Formula, Space group, Method, Remark, Result, lab value
ScAu2, "I4/mmm, #139", HSE06+D3, -, volume 17.4 Å3/atom, -
CdCl2-type NiCl2, -, revPBE+D3, D3 may have made this false, electronic contribution to the dielectric constant 5.24, -
B2 MgAg, -, r2SCAN0, -, unit cell dimension a 3.308 angstrom, a = 3.32 Å (B2)
SmScO3, Pnma, DFT-r2SCAN, -, ΔEf -3.83 eV atom⁻¹, -